Calculations on ZrPtSi2 (Pmn21) with MACE-MPA-0 (machine-learned potential) (remark: without LO-TO splitting) yield a highest zone-center phonon of 315 cm-1.
With EAM (force field), we obtain for CoAl6 (I4/mmm, tetragonal) (remark: without LO-TO splitting) a highest zone-center phonon of 291 cm-1.
With PET-MAD-S 1.6 (machine-learned potential), we obtain for W3GeSi5 (Imm2, orthorhombic) (remark: without LO-TO splitting) a highest zone-center phonon of 450 cm-1.
With GGA-PBEsol, we obtain for Al5As4Sb (I-4m2, tetragonal) (remark: without LO-TO splitting) a highest zone-center phonon of 373 cm-1.
Calculations on NiCu2Al (P3m1, trigonal) with MACE-MPA-0 (machine-learned potential) (remark: without LO-TO splitting) yield a highest zone-center phonon of 315 cm-1.
Calculations on TiTaNbMo3 (Cmm2, orthorhombic) with PET-OMat-S (machine-learned potential) (remark: without LO-TO splitting) yield a highest zone-center phonon of 222 cm-1.
With MACE-MPA-0 (machine-learned potential), we obtain for PtNiTe2 (R3m, rhombohedral) (remark: without LO-TO splitting) a highest zone-center phonon of 199 cm-1.
Calculations on InGaSSe (P-3m1) with PBE+D3(BJ) (remark: without LO-TO splitting) yield a highest zone-center phonon of 315 cm-1.
With MACE-MPA-0 (machine-learned potential), we obtain for FeRu (P4/mmm, tetragonal) (remark: without LO-TO splitting) a highest zone-center phonon of 159 cm-1.
Calculations on ZnSnO3 (C2/m, monoclinic) with MACE-MPA-0 (machine-learned potential) (remark: without LO-TO splitting) yield a highest zone-center phonon of 630 cm-1.
Calculations on Zn3SSeTe (Cm, monoclinic) with PET-MAD-S 1.6+D3(BJ) (machine-learned potential) (remark: without LO-TO splitting) yield a highest zone-center phonon of 305 cm-1.
Calculations on InGaAlAs3 (Imm2) with GGA-PBEsol (remark: without LO-TO splitting) yield a highest zone-center phonon of 358 cm-1.
Calculations on In4AlAs2Sb3 (Cm) with GGA-PBEsol (remark: without LO-TO splitting) yield a highest zone-center phonon of 330 cm-1.
Calculations on WMoC (P21/c, monoclinic) with GGA-PBE (remark: without LO-TO splitting) yield a highest zone-center phonon of 711 cm-1.
Calculations on In3Ga2PAs4 (Imm2, orthorhombic) with PET-OMAD-S (machine-learned potential) (remark: without LO-TO splitting) yield a highest zone-center phonon of 317 cm-1.
With GGA-PBE, we obtain for Ga5AsSb4 (Imm2, orthorhombic) (remark: without LO-TO splitting) a highest zone-center phonon of 234 cm-1.
With PET-OMAD-S+D3(BJ) (machine-learned potential), we obtain for Mo3S5Se (Cm) (remark: without LO-TO splitting) a highest zone-center phonon of 455 cm-1.
With SevenNet-0 (machine-learned potential), we obtain for LuTaO4 (Pc, monoclinic) (remark: without LO-TO splitting) a highest zone-center phonon of 785 cm-1.
Calculations on B4N3P (Cm, monoclinic) with PET-OMat-S (machine-learned potential) (remark: without LO-TO splitting) yield a highest zone-center phonon of 1054 cm-1.
With GGA-PBEsol, we obtain for BaPbS2 (R-3m, rhombohedral) (remark: without LO-TO splitting) a highest zone-center phonon of 232 cm-1.
Calculations on IrCo5 (Cmmm) with MACE-MPA-0 (machine-learned potential) (remark: without LO-TO splitting) yield a highest zone-center phonon of 222 cm-1.
With PBE+D3(BJ), we obtain for InGaSe2 (P-3m1) (remark: without LO-TO splitting) a highest zone-center phonon of 264 cm-1.
With MACE-MPA-0 (machine-learned potential), we obtain for CoCu (P-3m1, trigonal) (remark: without LO-TO splitting) a highest zone-center phonon of 247 cm-1.
With PET-MAD-S 1.6 (machine-learned potential), we obtain for Ta2NbC3 (P-3m1, trigonal) (remark: without LO-TO splitting) a highest zone-center phonon of 585 cm-1.
Calculations on Mo3Ag2 (C2/m, monoclinic) with PET-OMAD-S (machine-learned potential) (remark: without LO-TO splitting) yield a highest zone-center phonon of 215 cm-1.
Calculations on Ti2HfCN2 (I4/mmm, tetragonal) with GGA-PBE (remark: without LO-TO splitting) yield a highest zone-center phonon of 627 cm-1.
With PET-OMat-S (machine-learned potential), we obtain for TaNbN2 (Imm2, orthorhombic) (remark: without LO-TO splitting) a highest zone-center phonon of 587 cm-1.
Calculations on NiAgCu2 (I-4m2) with GGA-PBEsol (remark: without LO-TO splitting) yield a highest zone-center phonon of 263 cm-1.
With PET-OMat-S (machine-learned potential), we obtain for TiNbInC (P-6m2, hexagonal) (remark: without LO-TO splitting) a highest zone-center phonon of 637 cm-1.
With PET-MAD-S 1.6 (machine-learned potential), we obtain for Ga5PAs4 (R3m, rhombohedral) (remark: without LO-TO splitting) a highest zone-center phonon of 356 cm-1.
Calculations on TaSiC2 (P3m1, trigonal) with GGA-PBE (remark: without LO-TO splitting) yield a highest zone-center phonon of 715 cm-1.
Calculations on W2Mo3S3Se7 (Cm, monoclinic) with PET-OMAD-S+D3(BJ) (machine-learned potential) (remark: without LO-TO splitting) yield a highest zone-center phonon of 425 cm-1.